DFT-HSE06 run on (100) SrAgAl2Si surface in Imm2, No. 44, 4.2 Å thick film finished: DOS near EF (about ±0.2 eV) = 0.358 states/eV per atom